Simulation summary

tetragonal Y<sub>3</sub>Fe<sub>4</sub>Rh<sub>2</sub>Ge<sub>2</sub>Si<sub>4</sub> in I4/mmm by DFT (r2SCAN) -> energy of formation -0.7 eV/atom
cubic Nb<sub>15</sub>Fe<sub>16</sub>Sb<sub>16</sub> in I-43m by DFT (r2SCAN) (remark: the magnetic order is undecided) -> largest atomic moment 1.46 μB, magnetisation 0.00 T, size of the spin polarisation at Fermi level 0.00 %, lead of parallel spins over the best other order -47 meV per magnetic atom
YCo3Ag3 in P21/m by DFT (r2SCAN) (remark: the magnetic order is undecided) -> largest atomic moment 2.01 μB, magnetisation 0.56 T, size of the spin polarisation at Fermi level 36 %, lead of parallel spins over the best other order 0.0 meV per magnetic atom
monoclinic Li<sub>3</sub>CoFeS<sub>4</sub> in Cm by DFT (r2SCAN) -> bulk modulus 45 GPa
trigonal Ge<sub>3</sub>Se<sub>4</sub> in P3 by r²SCAN+rVV10 -> net moment 0.0 μB/atom
monoclinic Nb<sub>7</sub>C<sub>2</sub> in C2/m by DFT (r2SCAN) -> density 8.03 g/cm³, energy above competing phases 47 meV/atom, cohesive energy 7.04 eV/atom, states at Fermi level 0.53 per eV per atom
orthorhombic Y<sub>4</sub>Co<sub>19</sub>Ir in Cmmm by DFT (r2SCAN) -> net moment 1.3 μB/atom
Ti4C in R3m by DFT (r2SCAN) -> density 4.52 g/cm³, energy above competing phases 28 meV/atom, cohesive energy 5.69 eV/atom, states at Fermi level 0.63 per eV per atom
triclinic MoBr<sub>4</sub>Cl in P-1 by r²SCAN+U+rVV10 -> energy of formation -0.6 eV/atom
monoclinic Fe<sub>3</sub>O(HPO<sub>4</sub>)<sub>2</sub>(OH)<sub>3</sub> in Cm by r²SCAN+U+rVV10, by a search for non-collinear orders -> net moment with spins free to turn 0.00 μB per formula unit
MgVSiO4 in Imma by hybrid DFT (HSE06) -> computed least direct gap 4.08 eV, density 4.11 g/cm³, energy above competing phases 33 meV/atom
monoclinic CoGaSn<sub>2</sub>Sb<sub>3</sub> in Cm by r²SCAN+rVV10 -> largest atomic moment 0.99 μB, magnetisation 0.00 T, size of the spin polarisation at Fermi level 0.00 %, lead of parallel spins over the best other order -14 meV per magnetic atom
monoclinic Ta(CN<sub>2</sub>)N in C2/m by r²SCAN+rVV10 -> computed least direct gap 2.15 eV
tetragonal LaRu<sub>2</sub>As<sub>2</sub> in I4/mmm by DFT (r2SCAN) -> energy of formation -0.9 eV/atom
hexagonal WBe<sub>2</sub> in P6/mmm by DFT (r2SCAN) -> bulk modulus 217 GPa
tetragonal TaNb<sub>4</sub>Mn<sub>4</sub>P<sub>4</sub> in I4/m by DFT (r2SCAN) -> energy of formation -0.8 eV/atom
hexagonal Zr<sub>2</sub>Nb<sub>5</sub>WFe<sub>11</sub>(10-11) slab in P-6m2 by DFT (r2SCAN) -> surface energy 2.6 J/m2
MnMoN2 in Pbcm by DFT (r2SCAN) -> net moment 0.0 μB/atom
cubic Ti<sub>3</sub>Mn<sub>3</sub>Sn<sub>2</sub> in Pn-3m by DFT (r2SCAN) -> largest atomic moment 3.56 μB, magnetisation 0.50 T, size of the spin polarisation at Fermi level 1 %
orthorhombic GdNbSiN<sub>4</sub> in Ama2 by r²SCAN+rVV10 -> energy of formation -1.3 eV/atom
CoGeNS2 in P1 by r²SCAN+rVV10 -> energy of formation -0.2 eV/atom
orthorhombic PbSnS<sub>3</sub> in Pnma by hybrid DFT (HSE06) -> computed band gap 1.6 eV; vs measured: band gap = 1.05 eV (orthorhombic)
Hg3AsS4Cl in P63mc by r²SCAN+rVV10 -> volume 24 Å³/atom
eta-Fe<sub>5</sub>Si<sub>3</sub> by DFT (r2SCAN) -> largest atomic moment 2.46 μB, magnetisation 0.00 T, size of the spin polarisation at Fermi level 0.00 %, lead of parallel spins over the best other order -11 meV per magnetic atom; vs measured: ordered moment = 1.55 μB (D8_8 (Mn5Si3 type), for Fe, 0 K, 6g site), saturation magnetisation = 0.75 T